Q: What does r2SCAN give for CuPtRhHf (Pmmm, No. 47)?
A: The resistivity times mean free path along worst axis is 39.7 ×10⁻¹⁶ Ω m².

Task: estimate the r2SCAN + SOC result for LiScSe2 (R-3m).
Answer: valence split off energy 0.43 eV, valence spin splitting 0.00 meV, valence spin splitting coefficient α 0.00 eV Å, conduction spin splitting 0.00 meV and conduction spin splitting coefficient α 0.00 eV Å

Q: What does r2SCAN give for InTl2KF6 (I4/m, No. 87)?
A: The electrons per atom (filled shells, K 3p) is 6.0, the band centre from the valence band top (filled shells, K 3p) is -10.12 eV, the electrons per atom (filled shells, Tl 6s) is 1.8, the band centre from the valence band top (filled shells, Tl 6s) is -1.93 eV, the electrons per atom (filled shells, Tl 6p) is 0.4 and the band centre from the valence band top (filled shells, Tl 6p) is -2.33 eV.

Q: What does r2SCAN + SOC give for yttrium monoaluminate (YAlO3) (Cmcm, No. 63)?
A: The valence spin splitting is 0.00 meV, the valence spin splitting coefficient α is 0.00 eV Å, the conduction spin splitting is 0.00 meV and the conduction spin splitting coefficient α is 0.00 eV Å.

Q: What does r2SCAN+rVV10 give for ZnInCl3 (P1)?
A: The electron mass (at 17° from a) is 0.42 m_e, the electron mass (at 18° from c) is 0.54 m_e and the electron mass (at 5° from the normal to the ac plane) is 1.1 m_e.

Q: What does r2SCAN give for Hf5MgN6 (C2/m, No. 12)?
A: The reflectance (450 nm) is 54 %, the reflectance (550 nm) is 79 %, the reflectance (633 nm) is 84 % and the reflectance (650 nm) is 84 %.

Task: estimate the r2SCAN result for 193Ir Mössbauer spectroscopy of IrMn5 (C2/m, No. 12).
Answer: isomer shift against Ir metal (Ir) 0.94 mm/s

Q: What does HSE06 give for RbCsSbF5 (Cmcm, No. 63)?
A: The computed least direct gap is 6.24 eV, the computed band gap with spin-orbit coupling is 6.10 eV and the computed least direct gap with spin-orbit coupling is 6.22 eV.

Q: What does r2SCAN+U shifted to the HSE06 gap give for NiCuF4 (Cmmm, No. 65)?
A: The refractive index at long wavelengths is 1.56, the electronic permittivity is 2.42, the refractive index at 589 nm is 1.57, the birefringence at long wavelengths is 0.032, the birefringence at 589 nm is 0.034 and the Abbe number is 45.

Q: What does r2SCAN give for α-lithium nitridoborate?
A: The gap slope with pressure is 23.2 meV/GPa, the computed gap slope with log volume is -1.62 eV, the computed least direct gap slope with log volume is -0.71 eV and the hydrostatic bulk modulus is 69.9 GPa.

Q: What does r2SCAN give for CrBeLa3S7 (P63, No. 173)?
A: The bulk over shear modulus is 1.82, the longitudinal sound speed is 4.85 km/s, the transverse sound speed is 2.74 km/s, the mean sound speed is 3.04 km/s, the Debye temperature is 322 K and the minimum lattice thermal conductivity is 0.72 W/(m K).

Q: What does r2SCAN give for Rb2TiO3 (Cmcm)?
A: The field gradient Vzz (Rb) is -4.58 ×10²¹ V/m², the field gradient's asymmetry (Rb) is 0.15, the quadrupole coupling size (Rb) is 14.8 MHz, the highest NQR line (Rb) is 7.42 MHz, the field gradient Vzz (Ti) is 1.84 ×10²¹ V/m² and the field gradient's asymmetry (Ti) is 0.77.

Task: estimate the r2SCAN result for Al2AgPd (Fm-3m, No. 225).
Answer: energy of formation -0.45 eV per atom

Task: estimate the r2SCAN result for CuLuAs2 (P4/nmm, No. 129).
Answer: states at the Fermi level 0.20 per eV per atom

Task: estimate the r2SCAN result for Zr4Sb2AsP (P-3m1, No. 164).
Answer: energy of formation -1.21 eV per atom

Q: What does r2SCAN+rVV10 give for UAcRb2Te4 (P2/m, No. 10)?
A: The mean Bader basin volume (Rb) is 30.3 Å³, the mean Bader basin volume (Ac) is 27.6 Å³, the mean Bader basin volume (U) is 25.4 Å³ and the mean Bader basin volume (Te) is 53.8 Å³.

Q: What does r2SCAN+rVV10 give for In2SeS (R3m)?
A: The gap slope with pressure is -146 meV/GPa, the computed gap slope with log volume is 5.00 eV, the computed least direct gap slope with log volume is 2.36 eV and the hydrostatic bulk modulus is 34.1 GPa.

Q: What does r2SCAN shifted to the HSE06 gap give for Cu2BaRb2H6 (C2/m, No. 12)?
A: The refractive index at long wavelengths is 1.90, the electronic permittivity is 3.61, the refractive index at 589 nm is 2.03, the birefringence at long wavelengths is 0.047, the birefringence at 589 nm is 0.079 and the onset of direct absorption at 1 per μm is 2.59 eV.

Task: estimate the r2SCAN+rVV10 result for IrY5Te4 (I4/mmm, No. 139).
Answer: plasma frequency 3.18 eV, rms Fermi velocity 4.46 ×10⁵ m/s, resistivity times mean free path 25.1 ×10⁻¹⁶ Ω m², lowest plasma frequency 0.93 eV, highest plasma frequency 3.84 eV and resistivity times mean free path along best axis 17.6 ×10⁻¹⁶ Ω m²

Q: What does r2SCAN give for SnNiLaSi (Cmcm, No. 63)?
A: The bulk modulus is 91 GPa.

Task: estimate the r2SCAN result for Sn2Pt9Ge (P4/mmm, No. 123).
Answer: electrons per atom (filled shells, Ge 4s) 1.6, band centre from the Fermi level (filled shells, Ge 4s) -9.28 eV, electrons per atom (filled shells, Ge 4p) 2.5 and band centre from the Fermi level (filled shells, Ge 4p) -5.69 eV

Q: What does r2SCAN+U+rVV10 give for PuCuCl6 (C2/m, No. 12)?
A: The magnetisation is 0.17 T.

Task: estimate the r2SCAN result for Nd2(C2O4)(HPO3)2·4H2O (P-1, No. 2).
Answer: mean Bader basin volume (Nd) 16.0 Å³, mean Bader basin volume (H) 3.6 Å³, mean Bader basin volume (C) 5.0 Å³, mean Bader basin volume (P) 3.7 Å³ and mean Bader basin volume (O) 17.3 Å³

Task: estimate the r2SCAN result for Al3Cr (I4/mmm, No. 139).
Answer: mean interband ε2 from 800 to 2500 nm 30